{"compound": "Mg16Ta7VN24", "space_group": "Pm", "system": "no spin", "method": "r2SCANh", "volume [Å³ per atom]": 13.0}
{"compound": "Ti3Co4Cu", "space_group": "P4/mmm", "method": "DFT (r2SCAN)", "bulk modulus [GPa]": 164}